Computed values

- Ba₆CeO₈ (space group Fm-3m, no. 225): r²SCAN Bader volume averaged over Ba sites 25.9 Å3, Bader volume averaged over Ce sites 15.9 Å3, Bader volume averaged over O sites 18.2 Å3
- CsTl2FeF6 (space group P21/c): r2SCAN+U Bader volume averaged over Cs sites 35.0 Å3, Bader volume averaged over Tl sites 30.6 Å3, Bader volume averaged over Fe sites 7.3 Å3, Bader volume averaged over F sites 15.7 Å3
- Y₆MgPd₂ (space group Immm, no. 71): r²SCAN Bader volume averaged over Y sites 23.6 Å3, Bader volume averaged over Mg sites 36.3 Å3, Bader volume averaged over Pd sites 33.8 Å3
- C₆H₁₄N₄O₆ (space group P2₁/c, no. 14): r2SCAN+rVV10 Bader volume averaged over C sites 5.6 Å3, Bader volume averaged over H sites 4.0 Å3, Bader volume averaged over O sites 15.5 Å3, Bader volume averaged over N sites 15.4 Å3
- LaY₃Ru (space group P-1, no. 2): r²SCAN Bader volume averaged over La sites 34.6 Å3, Bader volume averaged over Y sites 27.9 Å3, Bader volume averaged over Ru sites 35.4 Å3
- NaYPuCl₆ (space group P-31c, no. 163): r2SCAN+U Bader volume averaged over Na sites 9.1 Å3, Bader volume averaged over Y sites 14.1 Å3, Bader volume averaged over Pu sites 25.0 Å3, Bader volume averaged over Cl sites 34.6 Å3
- La₂ZnGe₂ (space group C2/m, no. 12): r²SCAN Bader volume averaged over La sites 24.4 Å3, Bader volume averaged over Zn sites 19.3 Å3, Bader volume averaged over Ge sites 28.2 Å3
- Sc₂Mg (space group P-3m1, no. 164): r²SCAN Bader volume averaged over Sc sites 20.8 Å3, Bader volume averaged over Mg sites 28.2 Å3
- CsYTe₄ (space group P4/nbm, no. 125): r2SCAN+rVV10 Bader volume averaged over Cs sites 40.7 Å3, Bader volume averaged over Y sites 16.4 Å3, Bader volume averaged over Te sites 40.2 Å3
- Sr₄Zr₃O₁₀ (space group Pbca, no. 61): r²SCAN Bader volume averaged over Sr sites 16.9 Å3, Bader volume averaged over Zr sites 9.9 Å3, Bader volume averaged over O sites 15.0 Å3
- cubic Laves phase UAl₂: r²SCAN Bader volume averaged over U sites 23.7 Å3, Bader volume averaged over Al sites 17.7 Å3
- Ni₂CuAgN (space group P4/mmm, no. 123): r²SCAN Bader volume averaged over Ni sites 10.5 Å3, Bader volume averaged over Cu sites 10.2 Å3, Bader volume averaged over Ag sites 16.3 Å3, Bader volume averaged over N sites 8.2 Å3